{"compound": "InNi6Y12", "space_group": "Im-3, No. 204", "method": "DFT-PBE", "largest on-site spin moment [μ_B]": 0.000}